| Crystal | Space group | Theory | Computed E_g (direct) [eV] |
|---|---|---|---|
| TiZrS2Se2 | P-3m1 | v2-sregTM | 0.384 |